First-principles data

* Co3Fe2Mn (Cmmm, #65), (010) surface plane, film 8.0 angstroms in thickness: DFT-PBEsol nearest-neighbor distance averaged over all atoms 2.370 angstrom, geometric slab thickness excluding atomic radii 6.238 angstrom, shortest interatomic contact 2.329 angstrom
* Sc6Sn2N (Fm-3m): DFT (LDA) calculated energy band gap 0.00 eV
* Ga4S3Te3 (Cm), sheet, 1 layer: HSE06+D3(BJ) (remark: doubtful: it includes the strain energy of another functional's geometry) ΔEf -0.39 eV atom⁻¹
* BiInAu (C2/m, #12), Sn_{Bi} defect, 1-in-8 replacement: DFT-r2SCAN ΔE_sub 0.06 eV
* GaInZnSe2Te2 (C2, #5): DFT-HSE06 mean atomic volume 29.6 Å3/atom
* Al2Ni2Sc (P4/nmm, #129): DFT-HSE06 N(E) within ~0.4 eV of EF 0.469 states/eV per atom
* ordered MgS0.25Te0.75 (Pmm2, #25), neutral V_{Mg} defect (next to 4 Te), 32-atom cell, chemical potentials of the pure elements: vdW-DF (remark: doubtful: it includes the strain energy of another functional's geometry) formation energy 3.54 eV
* Pd3W (Pmmn, #59): SevenNet-0 (machine-learned potential) mean atomic volume 15.2 Å3/atom
* In2Se (C2/m, #12), Pb_{In} defect (next to 4 In and 2 Se), 1-in-16 replacement: DFT-PBEsol cell parameter a 11.87 angstrom, cell parameter along the b axis 4.376 angstrom, length of lattice vector c 7.919 angstrom, ⟨d⟩ from the doped site to its 6 NNs 3.169 angstrom, change in average atomic volume 0.023 %
* Ti2HfB4 (Immm, #71), vanadium on the Ti site, 1-in-10 replacement: MS0 N(E) within ~0.4 eV of EF 0.297 states/eV per atom
* TaSe2H (Cm, #8): PET-MAD-S 1.6+D3(BJ) (machine-learned potential) GH 30.90 GPa, Hill-averaged Young's modulus 77.87 GPa, ν_VRH 0.260
* Zn4Rh2Mg3 (C2/m, #12), (001) surface plane, film 7.7 angstroms in thickness: optB88-vdW calculated energy band gap 0.00 eV